DFT results

## copper(II) metavanadate (CuV2O6) [C2/m]
GGA-PBE results
mean distance from the Cu site to its 6 nearest neighbours: 2.137 Å

## CuPb3Se2Te2 [Pm]
r²SCAN results
mean distance from the Cu site to its 6 nearest neighbours: 2.998 Å